Simulation summary

Formula & Space group & System & Method & Substitution energy [eV] \\
\hline
cubic Sc4Ir7Si6 & Im-3m & Al(Si) defect, sublattice concentration 1/12 & GGA-PBE & 0.46 \\